DFT results

diamond cubic silicon, Sb–Au complex (SbSi–AuSi), charge -1, spin 1/2, about Cs symmetry, nucleus: Si with 4 Si at 2.36 to 2.37 Å, 3.8 Å from the atom with the most spin, mean of 2 alike
functional: PBEsol on HSE06 geometries
remark: the isotropic part lacks core polarization
isotropic ²⁹Si hyperfine coupling a: -15.7 MHz
axial ²⁹Si hyperfine coupling b (A∥ = a + 2b): -3.16 MHz

4H-silicon carbide, Ti–Si complex (TiSi–SiC), 4H polytype, charge +3, spin 1/2, on the quasi-cubic site of C and the quasi-cubic site of Si, about Cs symmetry, nucleus: Si with 4 C at 1.88 to 1.91 Å, 5.08 Å from the atom with the most spin, mean of 2 alike
functional: r²SCAN on HSE06 geometries
remark: the ground state is unsure; the isotropic part lacks core polarization
isotropic ²⁹Si hyperfine coupling a: -15.1 MHz
axial ²⁹Si hyperfine coupling b (A∥ = a + 2b): -2.56 MHz